Calculated properties

We ran DFT (r2SCAN) on Sn on W's site in amorphous Ni55W45 (mean over sites) (remark: not checked against measurements; a learned potential made the glass; only 1 site gave a value) and found that its substitution energy (against bulk Sn and bulk W) is 0.53 eV.
We ran DFT (r2SCAN) on Cl on C's site in 3C-SiC [F-43m] (net spin 1 μB at charge +2 and 0 μB at charge +1) (remark: such barriers missed their lab check, and real ones can be far lower) and found that its classical capture barrier from the configuration-coordinate curves (electron capture at charge +2) is 0.21 eV and its Marcus capture barrier (electron capture at charge +2) is 0.19 eV.